crystal & case & method & remark & core-level Zr 3d5/2 binding energy (from the vacuum level of the adsorbate-free surface, calibrated to one measured line) [eV] \\
\hline
clean monoclinic ZrO$_{2}$($\bar{1}$11) surface & surface Zr atom (bonded to 6 O, and to Cl of the adsorbate; 1.3 Å below the adsorbate-free surface's top heavy atom; one of 2 alike) beside reacted SiH3Cl (split into SiH3 (on O) and Cl (on Zr)), adsorbed at a surface density of 0.75 × 10¹⁴ per cm² & r²SCAN ΔSCF on r²SCAN+rVV10 geometries & its lab check passed, but had no case like this; its calibration, in a metal, may not carry over; other products may be lower; less sure for a transition metal in a compound & 186.80 \\